Calculated properties

Q: What does HSE06 hybrid DFT give for the point defect Sn<sub>Mg</sub> in rocksalt MgO (charge +1, spin 1/2, about Oh symmetry, nucleus: Mg with 6 O at 2.06 to 2.11 Å, 4.25 Å from the atom with the most spin, mean of 6 alike) (remark: this charge is never the stable one; the isotropic part lacks core polarization)?
A: The principal value of A(²⁵Mg) with the lowest magnitude is -5.10 MHz, the ²⁵Mg principal hyperfine coupling constant of intermediate magnitude is -5.10 MHz and the principal value of A(²⁵Mg) with the greatest magnitude is -6.14 MHz.